Computed values

At the r2SCAN+rVV10 level, the etch step CF4(g) → CF3 (on 3 Ti) + F (on 3 Ti) (CF4 breaking its C-F bond) on clean TiN(111), Ti-terminated (surface unit cell of 0.93 nm²) (remark: r2SCAN+rVV10's magnetism here may be an artefact) shows a q$_{Bader}$(C, reacting atom) at the TS of 2.46 e and a q$_{Bader}$(F, reacting atom) at the TS of -0.73 e.